Simulation summary

GaB5As6 [Pmm2] was studied in HSE06@PBE, where its calculated direct band gap equals 1.147 eV.
Ag4AuNiSn2 [P-4m2] was studied in PBEsol, where its mass density equals 11.12 g/cm³, its mean nearest-neighbour (NN) spacing equals 2.832 Å, its lattice constant a equals 4.141 Å, its unit-cell edge length c equals 8.051 Å and its average Au-site bond length (12 nearest neighbors) equals 2.853 Å.
HgS3Zn2 [P63mc] was studied in MACE-MPA-0 (machine-learned potential), where its bulk modulus B equals 60 GPa.
Hg2MgSe4Zn [C2] was studied in PBEsol, where its formation energy equals -0.55 eV/atom.